* an SnS-type monolayer of SnSe, uniform polarization reversal at fixed lattice, s is the path length over all atoms: r2SCAN+rVV10 (remark: not checked against measurements) metal-atom polar displacement along the armchair axis (s = 0.1 Å) 0.30 Å, metal-atom polar displacement along the armchair axis (s = 0.19 Å) 0.24 Å, metal-atom polar displacement along the armchair axis (s = 0.31 Å) 0.15 Å, metal-atom polar displacement along the armchair axis (s = 0.41 Å) 0.07 Å, metal-atom polar displacement along the armchair axis (s = 0.57 Å) 0.00 Å